First-principles data

Compound	System	Theory	Remark	Initial-state chemical shift of the O 1s binding energy from its mean in the defect-free film [eV]	Initial-state oxygen 1s core-electron binding energy minus that of the same atom without the defect [eV]
amorphous InGaZnO4	O atom (bonded to 1 In, 2 Ga and 1 Zn; 2.85 Å from the defect) at an O vacancy (charge 0; the missing O was bonded to 2 Ga and 1 Zn; nearest metals Ga at 1.4 Å, Ga at 1.5 Å, Zn at 2.8 Å, In at 2.9 Å and In at 3.4 Å)	DFT (r2SCAN)	not checked against measurements; a learned potential made the glass; includes a lasting rearrangement of the glass; with the core hole its sign may differ	0.12	-0.22